Simulation summary

unpassivated Ge(111)-2×2 surface with germanium adatoms, reaction NH3(g) → NH2* + H* (dissociative adsorption; NH2 goes to the Ge adatom and H to the Ge rest atom) at an adatom and the nearest rest atom (bare Ge and bare Ge), 1.66 nm² slab cell by r2SCAN+rVV10 → bond distance of the new N-Ge bond in the product state 1.85 Å, bond distance of the new H-Ge bond in the product state 1.54 Å